DFT results

| Crystal | Symmetry | System | Functional | Remark | Anisotropic component (A∥ − A_iso)/2 of the ⁹¹Zr hyperfine tensor [MHz] |
|---|---|---|---|---|---|
| ordered Hf0.5Zr0.5O2 | Pc | pair made of a substitutional Y impurity at the Hf site and a substitutional W impurity at the Hf site, polar orthorhombic phase, Hf and Zr in alternate (001) planes, charge -1, spin 1, about C1 symmetry, nucleus: Zr with 7 O at 2.05 to 2.24 Å, 3.43 Å from the atom with the most spin | r2SCAN on HSE06 geometries | hardly checked against measurements for such a metal; the isotropic part lacks core polarization; in a test radical the isotropic part was over 25% off the all-electron value | -0.35 |
| m-ZrO2 | - | pair made of a substitutional Ti impurity at the Zr site and a substitutional Si impurity at the Zr site, charge +1, spin 1/2, about C1 symmetry, nucleus: Zr with 7 O at 2.04 to 2.27 Å, 2.24 Å from the atom with the most spin | DD-PBE0 on HSE06 geometries | a lower, rearranged state exists; the isotropic part lacks core polarization | 0.28 |